In the lab, AlF3 (hexagonal, R-3c) shows a formation enthalpy of -1504.1 kJ/mol (298 K). According to r²SCAN, AlF3 (aluminum fluoride) in P-1 has a formation energy of -3.85 eV per atom. At the r2SCAN+U level, Sr7Cu16SnO24 (strontium copper tin oxide) in Pmm2 shows a net magnetic moment of 0.00 μB per atom. At the RPBE level, the (112) facet of TiPt2Zn intermetallic in I4/mmm (remark: on (112), next to Ti) shows a barrier to splitting gaseous H2 in RPBE of 0.34 eV, a barrier to splitting adsorbed H2 in RPBE of 0.44 eV and a transition-state energy for splitting H2 in RPBE of 0.34 eV. Measurements on TiO2 (phase not stated) find a formation enthalpy of -218 kcal/mol (291 K, crystalline). At the r²SCAN level, TiO2 (titanium oxide) in C2/m shows a formation energy of -3.29 eV per atom. According to r²SCAN, Cs6MgGe8 in Pa-3 has a density of 3.63 g/cm³, an energy above competing phases of 14 meV/atom and a cohesive energy of 2.76 eV/atom. According to HSE06, Ba2Fe2O5 (barium iron oxide) in P4/mmm has a calculated least direct gap of 2.59 eV, a density of 6.05 g/cm³ and an energy above competing phases of 64 meV/atom. At the r²SCAN level, Ca2PtAuC8 in P-6m2 shows a net magnetic moment of 0.00 μB per atom. At the r²SCAN level, the (011) surface of LiMgMnIn13GaAs16 in C2 (remark: on the MgIn3As4 side of (011), O next to In, H to As) shows a barrier to splitting adsorbed H2O in r2SCAN of 0.96 eV, a transition-state energy for splitting H2O in r2SCAN of -0.16 eV and an energy of H2O's fragments side by side in r2SCAN of -0.26 eV.